DFT results

Compound; Space group; System; Method; Result
(100) rutile vanadium dioxide surface; -; 11.3 Å film; PBEsol; "D(E) averaged from about 0.2 eV below to about 0.2 eV above E_F 0.473 states/eV per atom; degree of spin polarisation around E_F 81.44 %; largest on-site spin moment 0.913 μ_B"
antimony; -; (11-20)-cut slab, about 9 Å thick, with Sn for the outermost Sb; PBE; D(E) averaged from about 0.2 eV below to about 0.2 eV above E_F 0.527 states/eV per atom
(10-11) rhombohedral bismuth surface; R-3m; 7.4 Å film; PBEsol; D(E) averaged from about 0.2 eV below to about 0.2 eV above E_F 0.151 states/eV per atom
(100) CGeSi2 surface; P-4m2; 12.2 Å film; SCAN; D(E) averaged from about 0.2 eV below to about 0.2 eV above E_F 0.125 states/eV per atom
(110) monoclinic C5Nb6 surface; -; 13.6 Å film; PBE; D(E) averaged from about 0.2 eV below to about 0.2 eV above E_F 0.444 states/eV per atom
(010) ordered Hf0.25Ti0.75N surface; C2/m; 4.6 Å film; LDA; D(E) averaged from about 0.2 eV below to about 0.2 eV above E_F 0.566 states/eV per atom
nickel; -; (111)-cut slab, about 12 Å thick; PBE; "D(E) averaged from about 0.2 eV below to about 0.2 eV above E_F 1.788 states/eV per atom; degree of spin polarisation around E_F -80.82 %; largest on-site spin moment 0.696 μ_B"
(100) IrSi2Ti surface; Pmn21; 7.8 Å film; r2SCAN; D(E) averaged from about 0.2 eV below to about 0.2 eV above E_F 0.514 states/eV per atom